(100) InGa2As2Sb surface (space group Imm2, orthorhombic), 4.2 Å thin film by HSE => electron affinity 3.4 eV
(100) Ba2CdBi2 surface (space group Cmc21, orthorhombic), 5.0 Å thin film by r²SCAN => electron affinity 1.6 eV
ordered Zr0.75Ti0.25Se2 (space group R-3m, rhombohedral), 2D form, 2-layer slab by HSE06+D3 => electron affinity 5.2 eV
(010) magnesium telluride surface (space group Pmmn, orthorhombic), 7.0 Å thin film by LAK => electron affinity 3.0 eV
(001) ordered Mg0.5Zn0.5O surface (space group I41/amd, tetragonal), 10.6 Å thin film by PBEsol+D3(BJ) => electron affinity 3.1 eV
(010) BaSrCdAs2 surface (space group Cmc21, orthorhombic), 8.7 Å thin film by r²SCAN => electron affinity 1.7 eV
(11-20) Sr2CuO2Br surface (space group R-3m, rhombohedral), 4.0 Å thin film by r2SCAN+SOC => electron affinity 1.4 eV
(100) Rb5H3Cl2 surface (space group C2/m, monoclinic), 6.2 Å thin film by HSE03 => electron affinity 1.2 eV
SiAs2, neutral Si vacancy (site 2 of 2) in a sheet, 48-atom cell by r2SCAN+rVV10 => electron affinity 5.0 eV
ZrS2 (space group Fd-3m), (001) surface, 7.7 Å film by DFT-LDA => electron affinity 5.4 eV
(010) CsZnAs surface (space group C2/m, monoclinic), 8.3 Å thin film by r2SCAN+SOC => electron affinity 1.5 eV
ordered In0.25Ga0.75Se0.75S0.25, Fe_Ga defect (next to 1 In, 1 S and 2 Se) in a sheet, site fraction 1/12 by optPBE-vdW => electron affinity 5.1 eV
LiInI4O12, Ge_I defect (site 2 of 2) in a sheet, site fraction 1/8 by r2SCAN+D3(BJ)-ATM (remark: doubtful) => electron affinity 6.4 eV
(100) Cs2PbF2Cl2 surface (space group I4/mmm, tetragonal), 4.9 Å thin film by HSE => electron affinity 1.0 eV
(010) zinc metatitanate surface (space group P-1, triclinic), 9.7 Å thin film by optB86b-vdW => electron affinity 4.0 eV
(11-20) dipotassium ditelluride surface (space group P63/mmc, hexagonal), 5.6 Å thin film by DFT-LDA => electron affinity 2.5 eV